{"compound": "CaIn3Bi2", "space_group": "C2/c", "method": "r2SCAN+rVV10", "interband part of Im ε(ω) at a photon energy of 0.5 eV": 97, "interband part of Im ε(ω) at a photon energy of 0.75 eV": 88, "interband part of Im ε(ω) at a photon energy of 1 eV": 77, "interband part of Im ε(ω) at a photon energy of 1.25 eV": 61, "interband part of Im ε(ω) at a photon energy of 1.5 eV": 47, "interband part of Im ε(ω) at a photon energy of 2 eV": 26}
{"compound": "Y6SiAs2Te3", "space_group": "C2/m", "method": "r2SCAN+rVV10", "interband part of Im ε(ω) at a photon energy of 0.5 eV": 1.4, "interband part of Im ε(ω) at a photon energy of 0.75 eV": 0.62, "interband part of Im ε(ω) at a photon energy of 1 eV": 0.68, "interband part of Im ε(ω) at a photon energy of 1.25 eV": 2.8, "interband part of Im ε(ω) at a photon energy of 1.5 eV": 4.9, "interband part of Im ε(ω) at a photon energy of 2 eV": 6.8}
{"compound": "MgIn4Sn5", "space_group": "P4/mmm", "method": "r2SCAN", "interband part of Im ε(ω) at a photon energy of 3 eV": 5.9, "interband part of Im ε(ω) at a photon energy of 5 eV": 1.9}
{"compound": "Pt2HfSn", "space_group": "Cmcm", "method": "r2SCAN", "interband part of Im ε(ω) at a photon energy of 3 eV": 15, "interband part of Im ε(ω) at a photon energy of 5 eV": 11}
{"compound": "Mg3NiAl3Si2", "space_group": "P-62m", "method": "r2SCAN", "interband part of Im ε(ω) at a photon energy of 0.5 eV": 17, "interband part of Im ε(ω) at a photon energy of 0.75 eV": 22, "interband part of Im ε(ω) at a photon energy of 1 eV": 10, "interband part of Im ε(ω) at a photon energy of 1.25 eV": 13, "interband part of Im ε(ω) at a photon energy of 1.5 eV": 35, "interband part of Im ε(ω) at a photon energy of 2 eV": 37}
{"compound": "BiThTe", "space_group": "P4/nmm", "method": "r2SCAN+rVV10", "interband part of Im ε(ω) at a photon energy of 0.5 eV": 10, "interband part of Im ε(ω) at a photon energy of 0.75 eV": 9.8, "interband part of Im ε(ω) at a photon energy of 1 eV": 8.9, "interband part of Im ε(ω) at a photon energy of 1.25 eV": 7.3, "interband part of Im ε(ω) at a photon energy of 1.5 eV": 6.4, "interband part of Im ε(ω) at a photon energy of 2 eV": 7.4}
{"compound": "TbGa3", "space_group": "Pm-3m", "method": "r2SCAN", "interband part of Im ε(ω) at a photon energy of 3 eV": 14, "interband part of Im ε(ω) at a photon energy of 5 eV": 5.7}
{"compound": "Mg3Pt2Ag", "space_group": "Cmmm", "method": "r2SCAN", "interband part of Im ε(ω) at a photon energy of 0.5 eV": 71, "interband part of Im ε(ω) at a photon energy of 0.75 eV": 45, "interband part of Im ε(ω) at a photon energy of 1 eV": 38, "interband part of Im ε(ω) at a photon energy of 1.25 eV": 26, "interband part of Im ε(ω) at a photon energy of 1.5 eV": 17, "interband part of Im ε(ω) at a photon energy of 2 eV": 12}
{"compound": "Mg2NbRh4In", "space_group": "P4/mmm", "method": "r2SCAN", "interband part of Im ε(ω) at a photon energy of 0.5 eV": 42, "interband part of Im ε(ω) at a photon energy of 0.75 eV": 31, "interband part of Im ε(ω) at a photon energy of 1 eV": 29, "interband part of Im ε(ω) at a photon energy of 1.25 eV": 25, "interband part of Im ε(ω) at a photon energy of 1.5 eV": 22, "interband part of Im ε(ω) at a photon energy of 2 eV": 25}
{"compound": "Pd8Sn2Te", "space_group": "I4/mmm", "method": "r2SCAN", "interband part of Im ε(ω) at a photon energy of 0.5 eV": 79, "interband part of Im ε(ω) at a photon energy of 0.75 eV": 52, "interband part of Im ε(ω) at a photon energy of 1 eV": 31, "interband part of Im ε(ω) at a photon energy of 1.25 eV": 30, "interband part of Im ε(ω) at a photon energy of 1.5 eV": 26, "interband part of Im ε(ω) at a photon energy of 2 eV": 17}
{"compound": "La4Ni3C5", "space_group": "C2/m", "method": "r2SCAN", "interband part of Im ε(ω) at a photon energy of 3 eV": 7.7, "interband part of Im ε(ω) at a photon energy of 5 eV": 6.4}
{"compound": "Lu2AlSi2", "space_group": "Immm", "method": "r2SCAN", "interband part of Im ε(ω) at a photon energy of 0.5 eV": 21, "interband part of Im ε(ω) at a photon energy of 0.75 eV": 16, "interband part of Im ε(ω) at a photon energy of 1 eV": 16, "interband part of Im ε(ω) at a photon energy of 1.25 eV": 17, "interband part of Im ε(ω) at a photon energy of 1.5 eV": 20, "interband part of Im ε(ω) at a photon energy of 2 eV": 20}